Simulation summary

Sr₂IrGa₃ (P6₃/mmc, No. 194) | DFT (r2SCAN) | average Bader charge of Sr 1.28 e | average Bader charge of Ir -1.53 e | average Bader charge of Ga -0.34 e
FeCo (Amm2) | DFT (r2SCAN) | average Bader charge of Fe 0.17 e | average Bader charge of Co -0.17 e
Li₂PbHfF₈ (I4̄, No. 82) | DFT (r2SCAN) | average Bader charge of Li 0.92 e | average Bader charge of Pb 1.64 e | average Bader charge of Hf 2.94 e | average Bader charge of F -0.80 e
C₁₂H₃₂Br₂NiO₄S₆ (P1̄, No. 2) | r2SCAN+rVV10 | average Bader charge of Ni 0.78 e | average Bader charge of H 0.21 e | average Bader charge of C -0.10 e | average Bader charge of O -1.24 e | average Bader charge of S 0.00 e | average Bader charge of Br -0.73 e